r²SCAN with HSE06 band edges predicts that O vacancy in La2Zr2O7 (C2/m) (site 2c at 0 0 0.5) has an ε(+/2+) − E_v of 3.27 eV, an E_c − ε(+/2+) of 2.36 eV, an ε(0/+) − E_v of 4.05 eV, an E_c − ε(0/+) of 1.58 eV, an ε(-/0) − E_v of 5.09 eV and an E_c − ε(-/0) of 0.55 eV.

PBE0 gives the (Fe_Ga–Zn_Ga) defect complex in beta-Ga₂O₃ (C2/m, No. 12) an ε(+/2+) − E_v of 0.71 eV, an ε(0/+) − E_v of 1.03 eV and an ε(-/0) − E_v of 1.67 eV.

r²SCAN with HSE06 band edges gives V_Zn in triclinic InZn₃AgS₅ (P1, No. 1) (on the 1a site, fractional coordinates 0.5, 0.34, 0.01) (remark: further charges may be stable) an ε(0/2+) − E_v of 0.23 eV, an E_c − ε(0/2+) of 2.17 eV, an ε(2-/-) − E_v of 0.96 eV and an E_c − ε(2-/-) of 1.44 eV.

r²SCAN with HSE06 band edges predicts that Alᵢ in wurtzite AlN has an ε(2+/3+) − E_v of 3.74 eV, an E_c − ε(2+/3+) of 1.86 eV, an ε(+/2+) − E_v of 3.74 eV, an E_c − ε(+/2+) of 1.85 eV, an ε(0/+) − E_v of 5.06 eV and an E_c − ε(0/+) of 0.54 eV.